a vertical HfNI/MoxW1−xSe2 (x = 0.5) heterostructure of monolayers was studied in r2SCAN+rVV10 with HSE06 band edges, where its conduction band offset (HfNI relative to Mo0.5W0.5Se2) equals -0.199 eV.
Within r2SCAN+rVV10 with HSE06 band edges, a vertical TeO2/WS2 heterostructure of monolayers is found to have a conduction band offset (TeO2 relative to WS2) of 0.835 eV.
a vertical In2Se3-tet/GeI2 heterostructure of monolayers was studied in r2SCAN+rVV10 with HSE06 band edges, where its conduction band offset (In2Se3-tet relative to GeI2) equals -0.392 eV.
a vertical MgAl2S4/PtTeSe heterostructure of monolayers was studied in r2SCAN+rVV10 with HSE06 band edges, where its conduction band offset (MgAl2S4 relative to PtTeSe) equals 1.539 eV.
a vertical In2Se3-tet/CdI2 heterostructure of monolayers was studied in r2SCAN+rVV10 with HSE06 band edges, where its conduction band offset (In2Se3-tet relative to CdI2) equals -0.445 eV.
a vertical ZrNBr/MoSi2N4 heterostructure of monolayers was studied in r2SCAN+rVV10 with HSE06 band edges, where its conduction band offset (ZrNBr relative to MoSi2N4) equals -0.869 eV.
a vertical WSTe/PtSSe heterostructure of monolayers was studied in r2SCAN+rVV10 with HSE06 band edges, where its conduction band offset (WSTe relative to PtSSe) equals 0.837 eV.
a vertical PtSeTe/PtSeS heterostructure of monolayers was studied in r2SCAN+rVV10 with HSE06 band edges, where its conduction band offset (PtSeTe relative to PtSeS) equals 0.555 eV.
Within r2SCAN+rVV10 with HSE06 band edges, a vertical WSi2N4/TiNBr heterostructure of monolayers (remark: unreliable, as it has next to no gap) is found to have a conduction band offset (WSi2N4 relative to TiNBr) of 1.951 eV.
a vertical phosphorene/SnSe2 heterostructure of monolayers was studied in r2SCAN+rVV10 with HSE06 band edges (remark: unreliable, as it has next to no gap), where its conduction band offset (phosphorene relative to SnSe2) equals 1.073 eV.
Within r2SCAN+rVV10 with HSE06 band edges, a vertical MoSeTe/BiI3 heterostructure of monolayers is found to have a conduction band offset (MoSeTe relative to BiI3) of 1.229 eV.
MoS2 on WSi2N4 was studied in r2SCAN+rVV10 with HSE06 band edges, where its conduction band offset (MoS2 relative to WSi2N4) equals -1.183 eV.
Within r2SCAN+rVV10 with HSE06 band edges, a vertical PtSeTe/PtSTe heterostructure of monolayers is found to have a conduction band offset (PtSeTe relative to PtSTe) of 0.051 eV.
Within r2SCAN+rVV10 with HSE06 band edges, HfS2 on SnSe (remark: unreliable, as it has next to no gap) is found to have a conduction band offset (HfS2 relative to SnSe) of -1.166 eV.
Within r2SCAN+rVV10 with HSE06 band edges, SnSe on SnS is found to have a conduction band offset (SnSe relative to SnS) of -0.202 eV.
Within r2SCAN+rVV10 with HSE06 band edges, a vertical BiOI/WS2 heterostructure of monolayers is found to have a conduction band offset (BiOI relative to WS2) of -0.964 eV.
a vertical Sb2Te2Se/PtS2 heterostructure of monolayers was studied in r2SCAN+rVV10 with HSE06 band edges, where its conduction band offset (Sb2Te2Se relative to PtS2) equals -0.357 eV.
Within r2SCAN+rVV10 with HSE06 band edges, a vertical TeO2/MoTe2 heterostructure of monolayers is found to have a conduction band offset (TeO2 relative to MoTe2) of 0.730 eV.
Within r2SCAN+rVV10 with HSE06 band edges, a vertical PtSe2/HfS2 heterostructure of monolayers is found to have a conduction band offset (PtSe2 relative to HfS2) of 0.718 eV.
a vertical GeI2/HfNBr heterostructure of monolayers was studied in r2SCAN+rVV10 with HSE06 band edges, where its conduction band offset (GeI2 relative to HfNBr) equals 0.441 eV.
Within r2SCAN+rVV10 with HSE06 band edges, MoS2 on PdSe2 is found to have a conduction band offset (MoS2 relative to PdSe2) of -0.409 eV.
a vertical MoxW1−xS2 (x = 0.5)/MoS2 heterostructure of monolayers was studied in r2SCAN+rVV10 with HSE06 band edges, where its conduction band offset (Mo0.5W0.5S2 relative to MoS2) equals 0.162 eV.
Within r2SCAN+rVV10 with HSE06 band edges, a vertical SnSe2/In2Se3-oct heterostructure of monolayers is found to have a conduction band offset (SnSe2 relative to In2Se3-oct) of 0.321 eV.
Within r2SCAN+rVV10 with HSE06 band edges, MoTeS on PtTe2 (remark: unreliable, as it has next to no gap) is found to have a conduction band offset (MoTeS relative to PtTe2) of -0.566 eV.